DD-RSH-CAM predicts that Re on Al's site in ScAl7N8 [Cm] (an ordered alloy, on the 2a site with 4 N neighbours at a mean 1.91 Å) (remark: spin-orbit coupling matters here, and is left out; less sure for a partly filled d or f shell; the carriers may be the host's own; a charge may not be stable) has a transition level ε(+4/+3) measured from the VBM of 0.56 eV and a transition level ε(+4/+3) measured down from the CBM of 5.44 eV.
r²SCAN gives a complex of a Fe-for-Ga substitution and a P-for-N substitution in hexagonal GaN (lowest formation energy configuration for each q) (remark: not checked against measurements) a transition level ε(+1/0) measured from the VBM of 0.76 eV, a pressure coefficient of the energy separation from the VBM up to the (+1/0) level of 9 meV/GPa and a pressure coefficient of the energy separation from the (+1/0) level up to the CBM of 26 meV/GPa.
r²SCAN gives a complex of a substitutional Bi impurity and a substitutional Te impurity in c-Si (lowest formation energy configuration for each q) (remark: the pair may not be bound; one charge would lose its carrier to a band) a transition level ε(+3/+1) measured from the VBM of -0.12 eV, a pressure coefficient of the energy separation from the VBM up to the (+3/+1) level of -8 meV/GPa and a pressure coefficient of the energy separation from the (+3/+1) level up to the CBM of -9 meV/GPa.
r²SCAN predicts that Mo on Ga's site in zinc-blende GaP [F-43m] (in its lowest form at each charge) (remark: not checked against measurements) has a transition level ε(+1/0) measured from the VBM of 0.73 eV, a pressure coefficient of the energy separation from the VBM up to the (+1/0) level of -15 meV/GPa and a pressure coefficient of the energy separation from the (+1/0) level up to the CBM of -4 meV/GPa.
HISS gives K on Al's site in wurtzite AlN [P63mc] (net spin 1 μB at charge -1 and 0 μB at charge -2) (remark: this method missed its lab check) a transition level ε(-1/-2) measured from the VBM of 2.67 eV and a transition level ε(-1/-2) measured down from the CBM of 3.95 eV.
HSE predicts that an Au-for-Si substitution in Si2CN4 [#41] (remark: spin-orbit coupling matters here, and is left out; less sure for a partly filled d or f shell; the host's gap may be too narrow) has a transition level ε(0/-1) measured from the VBM of 1.48 eV, a transition level ε(0/-1) measured down from the CBM of 4.30 eV, a transition level ε(-1/-2) measured from the VBM of 2.66 eV, a transition level ε(-1/-2) measured down from the CBM of 3.12 eV, a transition level ε(-2/-3) measured from the VBM of 3.90 eV and a transition level ε(-2/-3) measured down from the CBM of 1.89 eV.
HSE gives a Cu-for-Dy substitution in cubic Dy2O3 (site 8a, first coordination shell 6 × O, average site–O distance 2.28 Å) (remark: less sure for a partly filled d or f shell; a charge may not be stable; the carriers may be the host's own; the host's gap may be too narrow; this method missed its lab check) a transition level ε(+2/+1) measured from the VBM of 0.33 eV and a transition level ε(+2/+1) measured down from the CBM of 5.14 eV.
HSE gives CO-for-S substitution in a free-standing octahedral (1T) HfS2 monolayer (remark: the same atoms are lower as another defect; one charge is never the lowest in HSE06 (negative U); such values missed their lab check) a transition level ε(+1/0) measured from the VBM of 0.96 eV, a transition level ε(+1/0) measured down from the CBM of 1.22 eV and a vacuum-referenced (+1/0) charge transition level of -6.10 eV.
r²SCAN gives a Te-for-O substitution in zincite (ZnO) (lowest formation energy configuration for each q) (remark: not checked against measurements) a transition level ε(+1/0) measured from the VBM of 0.17 eV, a pressure coefficient of the energy separation from the VBM up to the (+1/0) level of -8 meV/GPa and a pressure coefficient of the energy separation from the (+1/0) level up to the CBM of 18 meV/GPa.
HSE gives Au on Si's site in zinc-blende SiGe [F-43m] (an ordered alloy, in its lowest form at each charge) (remark: the spin is unsure; not checked against measurements) a transition level ε(0/-1) measured from the VBM of 0.48 eV, a pressure coefficient of the energy separation from the VBM up to the (0/-1) level of -1 meV/GPa and a pressure coefficient of the energy separation from the (0/-1) level up to the CBM of -17 meV/GPa.
r²SCAN predicts that a complex of a Ge-for-La substitution and an O interstitial in hexagonal La2O3 [#164] (lowest formation energy configuration for each q) (remark: the pair may not be bound; not checked against measurements) has a transition level ε(+1/-1) measured from the VBM of 0.92 eV, a pressure coefficient of the energy separation from the VBM up to the (+1/-1) level of 22 meV/GPa and a pressure coefficient of the energy separation from the (+1/-1) level up to the CBM of -20 meV/GPa.
DD-r2SCAN gives a complex of a P-for-Si substitution and a vacancy on the O sublattice in ZrSiO4 [#141] (lowest formation energy configuration for each q) (remark: the spin is unsure; not checked against measurements) a transition level ε(0/-1) measured from the VBM of 6.38 eV, a pressure coefficient of the energy separation from the VBM up to the (0/-1) level of -3 meV/GPa and a pressure coefficient of the energy separation from the (0/-1) level up to the CBM of 30 meV/GPa.
r²SCAN predicts that a complex of a Ti-for-Si substitution and H in an interstitial position in β-Si3N4 (N↑ − N↓ equivalent to 1 μB at q = 0 and 0 μB at q = -1, higher-lying local minimum at q = 0) (remark: this method missed its lab check) has a transition level ε(0/-1) measured from the VBM of 1.06 eV and a transition level ε(0/-1) measured down from the CBM of 3.93 eV.
HSE predicts that Re on Mo's site beside an adatom of H in free-standing monolayer 2H-MoSe2 (remark: the same atoms are lower as another defect; a charge is only barely stable; such values missed their lab check) has a transition level ε(+2/+1) measured from the VBM of 0.13 eV, a transition level ε(+2/+1) measured down from the CBM of 1.84 eV and a vacuum-referenced (+2/+1) charge transition level of -5.59 eV.
r2SCAN with HSE06 band edges gives O in an interstitial position in Al8SbAs7 [#216] (ordered alloy) (remark: a lower state may be missing) a transition level ε(+1/-1) measured from the VBM of 0.34 eV, a transition level ε(+1/-1) measured down from the CBM of 1.31 eV, a transition level ε(-1/-2) measured from the VBM of 0.62 eV and a transition level ε(-1/-2) measured down from the CBM of 1.04 eV.
DD-r2SCAN predicts that a Ni-for-Hf substitution in HfSiO4 [#141] (lowest formation energy configuration for each q) (remark: not checked against measurements) has a transition level ε(-1/-2) measured from the VBM of 2.19 eV, a pressure coefficient of the energy separation from the VBM up to the (-1/-2) level of 37 meV/GPa and a pressure coefficient of the energy separation from the (-1/-2) level up to the CBM of -12 meV/GPa.